Calculated properties

Within r2SCAN, La5PdAu2 in Pbam is found to have a minimum La–Pd interatomic distance of 2.89 angstrom and a minimum La–Au interatomic distance of 3.12 angstrom. Within r2SCAN+rVV10, Rb$_2$AgSb in Cmcm is found to have a minimum Ag–Sb interatomic distance of 2.69 angstrom and a nearest-neighbour spacing d(Rb–Rb) of 3.70 angstrom. Within r2SCAN, Sr$_6$PuO$_8$ in Fm$\bar{3}$m is found to have a minimum Pu–O interatomic distance of 2.24 angstrom and a minimum Sr–O interatomic distance of 2.56 angstrom. CsBaSiO$_3$(OH) in P2$_1$ was studied in r2SCAN, where its minimum H–O interatomic distance equals 1.01 angstrom, its minimum Si–O interatomic distance equals 1.62 angstrom, its minimum Ba–O interatomic distance equals 2.52 angstrom and its minimum Cs–O interatomic distance equals 3.05 angstrom. MoCo$_2$Ni in I4/mmm was studied in r2SCAN, where its minimum Co–Ni interatomic distance equals 2.50 angstrom and its minimum Mo–Co interatomic distance equals 2.50 angstrom. Sc11Ni4In9 in Cmmm was studied in r2SCAN, where its minimum Sc–Ni interatomic distance equals 2.59 angstrom, its minimum Ni–In interatomic distance equals 2.85 angstrom and its minimum Sc–In interatomic distance equals 2.96 angstrom. Within r2SCAN+rVV10, CdGe$_5$Br$_{12}$ in C2/m is found to have a minimum Cd–Br interatomic distance of 2.78 angstrom and a minimum Ge–Br interatomic distance of 2.81 angstrom. B1 YbTe was studied in r2SCAN+rVV10, where its minimum Yb–Te interatomic distance equals 3.11 angstrom. Within r2SCAN+rVV10, KTlAl2I8 in R-3 is found to have a minimum Al–I interatomic distance of 2.53 angstrom, a minimum Tl–I interatomic distance of 3.49 angstrom and a minimum K–I interatomic distance of 3.95 angstrom. Within r2SCAN+U, BaNiReO$_6$ in C2 is found to have a minimum Re–O interatomic distance of 1.82 angstrom, a minimum Ni–O interatomic distance of 1.85 angstrom and a minimum Ba–O interatomic distance of 2.66 angstrom. FeCoAl2 in P4/mmm was studied in r2SCAN, where its minimum Co–Al interatomic distance equals 2.45 angstrom and its minimum Fe–Al interatomic distance equals 2.56 angstrom. Within r2SCAN, NiSnAs in Pmn2$_1$ is found to have a minimum Ni–As interatomic distance of 2.35 angstrom and a minimum Ni–Sn interatomic distance of 2.57 angstrom. SrCa10Mg2 in Fmmm was studied in r2SCAN, where its nearest-neighbour spacing d(Ca–Ca) equals 3.50 angstrom, its minimum Ca–Mg interatomic distance equals 3.50 angstrom and its minimum Sr–Ca interatomic distance equals 4.36 angstrom. FeBr$_2$Cl in Imm2 was studied in r2SCAN+U+rVV10, where its minimum Fe–Cl interatomic distance equals 2.17 angstrom and its minimum Fe–Br interatomic distance equals 2.52 angstrom. Mg$_3$Cu$_4$Ga$_4$ in Immm was studied in r2SCAN, where its minimum Cu–Ga interatomic distance equals 2.38 angstrom and its minimum Mg–Cu interatomic distance equals 2.77 angstrom. CaCu$_5$Al$_2$ in Immm was studied in r2SCAN, where its minimum Cu–Al interatomic distance equals 2.45 angstrom, its nearest-neighbour spacing d(Cu–Cu) equals 2.45 angstrom and its minimum Ca–Cu interatomic distance equals 3.09 angstrom. Pd$_6$BAs$_2$ in P2$_1$/c was studied in r2SCAN, where its minimum Pd–B interatomic distance equals 2.08 angstrom and its minimum Pd–As interatomic distance equals 2.53 angstrom. Within r2SCAN+rVV10, CsKNaI3 in P21/m is found to have a minimum Na–I interatomic distance of 3.05 angstrom, a minimum K–I interatomic distance of 3.42 angstrom and a minimum Cs–I interatomic distance of 3.83 angstrom. Within r2SCAN, YRhPt2Ge2 in P-3m1 is found to have a minimum Pt–Ge interatomic distance of 2.46 angstrom, a minimum Rh–Ge interatomic distance of 2.76 angstrom and a minimum Y–Pt interatomic distance of 3.10 angstrom. Within r2SCAN+rVV10, C$_6$H$_{22}$N$_4$OS$_3$Sn in P$\bar{1}$ is found to have a minimum H–O interatomic distance of 0.97 angstrom, a minimum N–H interatomic distance of 1.02 angstrom, a minimum H–C interatomic distance of 1.09 angstrom, a minimum N–C interatomic distance of 1.46 angstrom, a minimum H–S interatomic distance of 2.22 angstrom and a minimum Sn–S interatomic distance of 2.34 angstrom. SrAgIn$_2$ in R3m was studied in r2SCAN, where its minimum Ag–In interatomic distance equals 2.77 angstrom and its minimum Sr–Ag interatomic distance equals 3.35 angstrom. Within r2SCAN, Cu$_2$Au$_3$Ge in P4/mmm is found to have a minimum Cu–Au interatomic distance of 2.68 angstrom and a nearest-neighbour spacing d(Ge–Ge) of 2.90 angstrom. Within r2SCAN, Fe$_3$Rh$_2$Pd in P4/mmm is found to have a minimum Fe–Rh interatomic distance of 2.58 angstrom and a minimum Fe–Pd interatomic distance of 2.68 angstrom. Within r2SCAN, Y$_3$Ni$_6$Ga$_2$ in Im$\bar{3}$m is found to have a minimum Ni–Ga interatomic distance of 2.45 angstrom and a minimum Y–Ni interatomic distance of 2.76 angstrom.